Calculated properties

## monoclinic CrS4Se2V2 in #7
r2SCAN+rVV10 results
average phonon frequency: 241 1/cm
Debye characteristic temperature from the first moment of the phonon spectrum: 463 K
widest gap in the phonon density of states: 0 1/cm
vibrational energy at 0 K: 44.9 meV/atom
constant-volume specific heat (Cv, 298 K): 0.450 J/(g K)

## orthorhombic HfTe5 in #63
r2SCAN+rVV10 results
average phonon frequency: 104 1/cm
Debye characteristic temperature from the first moment of the phonon spectrum: 199 K
widest gap in the phonon density of states: 30 1/cm
vibrational energy at 0 K: 19.3 meV/atom
constant-volume specific heat (Cv, 298 K): 0.179 J/(g K)

## CdRhF6 in R-3
r²SCAN results
first moment of the normalized cadmium partial phonon density of states: 122 1/cm
first moment of the normalized rhodium partial phonon density of states: 279 1/cm
first moment of the normalized fluorine partial phonon density of states: 294 1/cm

## monoclinic AgBaCrSe3 in #11
r²SCAN results
first moment of the normalized silver partial phonon density of states: 92 1/cm
first moment of the normalized barium partial phonon density of states: 81 1/cm
first moment of the normalized chromium partial phonon density of states: 190 1/cm
first moment of the normalized selenium partial phonon density of states: 135 1/cm